DFT results

PET-OMAD-S (machine-learned potential) predicts that LaW2SiGeC (space group P4mm) has a highest Gamma-point phonon wavenumber of the calculated cell of 742.9 cm^-1 and a LaW2Si2C–LaW2Ge2C mixing energy (P4/mmm endmembers as reference) of -7.283 meV/atom.

DFT-HSE06 gives YAl2InO6 (space group No. 148) a computed band gap Eg of 5.56 eV.